First-principles data

Calculations on BaSn₇S₈ (barium tin sulfide) (Cm) with r2SCAN+rVV10 yield a calculated band gap of 1.10 eV.
With HSEsol, we obtain for PbBi₂MgTi₂O₉ (P3c1) a calculated band gap of 3.99 eV.
Calculations on CdIn2SnP4 (I-42m) with r2SCAN yield a calculated band gap of 0.90 eV.
With vdW-DF-cx, we obtain for CdSb₂I₂ (R-3m) a calculated band gap of 0.31 eV.
With HSE06, we obtain for NaPbLaSn(P₂S₆)₂ (P1) a calculated band gap of 3.05 eV.
Calculations on Tm2Re3Os (P63/mmc) with r2SCAN (remark: 4f levels left out) yield a calculated band gap of 0.00 eV.
Calculations on Zr3Be2Ge2 (Immm) with r2SCAN yield a calculated band gap of 0.00 eV.
Calculations on Cu₂MgTiS₄ (copper magnesium titanium sulfide) (P-42m) with HSE06 yield a calculated band gap of 2.48 eV.